DFT results

crystal, case, functional, remark, transition-state energy relative to the gas-phase reactant [eV]
the reaction CH3CH2I* → CH2CH2I* + H* on Mo(110) precovered with 1.1 PhMe per nm², 1.75 nm² cell, rev-vdW-DF2, "this method missed its lab check on clean surfaces' barriers; the path may rise further; any barrier to entering the layer is left out; only an estimate, as no saddle converged; further bonds break past the saddle; the top lies below the separated reactants or products", -1.18
elementary step Si2H6* → SiH3SiH2* + H* on F-covered Rh(111) with 11.9 preadsorbed F atoms per nm², in-plane cell area 1.01 nm², optB88-vdW//rev-vdW-DF2, the same calculation in rev-vdW-DF2 missed its lab check on clean surfaces' barriers; the saddle has no imaginary mode on a rigid slab; a reactant or product has no intact minimum, -0.77
HCHO* dissociating to HCO* + H* on Ir(111) at 2.5 Me-amd/nm², "1.61 nm² cell, Me-amd: N,N'-dimethylacetamidinate", rev-vdW-DF2, this method missed its lab check on clean surfaces' barriers; any barrier to entering the layer is left out, -0.99
reaction Ru(cymene)(tmm)* → Ru(cyclo[C(C(CH3)2)CHCHC(CH3)CHCH])(tmm)* + H* on Ru(0001) precovered with 3.8 NH per nm², "1.59 nm² cell, cymene: p-cymene, tmm: trimethylenemethane", RPBE//rev-vdW-DF2, any barrier to entering the layer is left out, 2.50